First-principles data

| crystal | symmetry | case | method | remark | result |
|---|---|---|---|---|---|
| TaS2 | R-3m | +1.2% uniaxial strain along [11-20] | r²SCAN+D3(BJ) | - | density of states within about 0.2 eV of the Fermi level 0.519 states/eV per atom; energy relative to the unstrained cell 1.317 meV/atom; uniaxial stress, positive in tension 1.798 GPa |
| TaCoAg | Cmcm | +1.6% [010] uniaxial strain, lateral dimensions fixed | r²SCAN | - | density of states within about 0.2 eV of the Fermi level 0.570 states/eV per atom; energy relative to the unstrained cell 2.164 meV/atom; uniaxial stress, positive in tension 2.953 GPa |
| TaPd6Zn | P4/mmm | at 12 GPa | MS-B86bl | doubtful | density of states within about 0.2 eV of the Fermi level 0.418 states/eV per atom |
| BaSrRhSi | R3m | - | LAK | - | density of states within about 0.2 eV of the Fermi level 0.886 states/eV per atom |
| HfTa2Fe3 | P4/mmm | - | WC | - | density of states within about 0.2 eV of the Fermi level 0.750 states/eV per atom; spin polarisation near the Fermi level 67.95 %; largest spin moment on one atom 1.002 μB |
| La$_{2}$Cr$_{2}$CSi$_{2}$ | I4/mmm | - | HSE06 | - | density of states within about 0.2 eV of the Fermi level 0.307 states/eV per atom |
| Ba$_{2}$TaGeO$_{6}$ | P4/mmm | in the unit cell of Ba$_{2}$TaSnO$_{6}$ | LAK | - | density of states within about 0.2 eV of the Fermi level 0.080 states/eV per atom |
| Ce$_{2}$AgAuSn$_{2}$ | P3m1 | - | r²SCAN | - | density of states within about 0.2 eV of the Fermi level 0.389 states/eV per atom; spin polarisation near the Fermi level 85.80 %; largest spin moment on one atom 0.995 μB |
| ZrTiZnGa | I-4m2 | -2.4% biaxial strain in the (001) plane | PBEsol | - | density of states within about 0.2 eV of the Fermi level 0.761 states/eV per atom; mean Fermi velocity 3.701 10⁵ m/s; energy relative to the unstrained cell 8.494 meV/atom; mean in-plane stress, positive in tension -3.393 GPa |
| Ba2RuCoO6 | Fm-3m | - | LDA | - | density of states within about 0.2 eV of the Fermi level 0.887 states/eV per atom; spin polarisation near the Fermi level 21.56 %; largest spin moment on one atom 2.632 μB |
| fcc iridium | - | +1.5% (110) biaxial strain | optB88-vdW | - | density of states within about 0.2 eV of the Fermi level 1.028 states/eV per atom; mean Fermi velocity 7.235 10⁵ m/s; energy relative to the unstrained cell 13.84 meV/atom; mean in-plane stress, positive in tension 9.668 GPa |
| TiCr5In2 | P-4m2 | - | PBEsol | - | density of states within about 0.2 eV of the Fermi level 0.781 states/eV per atom |